First-principles data

According to r2SCAN+rVV10, KAu$_{3}$S$_{2}$ (P$\bar{3}$m1) has a distance between the nearest gold and sulfur atoms of 2.34 Å and a distance between the nearest potassium and sulfur atoms of 3.55 Å.
At the r2SCAN level, K$_{4}$(H$_{3}$AsO$_{4}$)(HSO$_{4}$)$_{2}$(SO$_{4}$) (P$\bar{1}$) shows a cell volume per atom of 13.6 Å3/atom.
According to r2SCAN, the Mössbauer hyperfine parameters of 119Sn in Y$_{6}$GaSn$_{2}$ (P$\bar{6}$2m) has an isomer shift (IS) at the Sn site relative to CaSnO$_{3}$ or SnO$_{2}$ of 1.75 mm/s, a Mössbauer quadrupole splitting of tin of -0.45 mm/s, an electric field gradient V$_{zz}$ at Sn of 5.47 ×10²¹ V/m² and an EFG asymmetry parameter η at the Sn site of 0.00.
According to r2SCAN, ordered Mg$_{2.5}$Zn$_{0.5}$Au (Pbam) has an abs. cross section per particle volume (small sphere in water, 400–700 nm) of 11 μm²/μm³ and an abs. cross section per particle volume (small sphere in water, 700–1350 nm) of 1.8 μm²/μm³.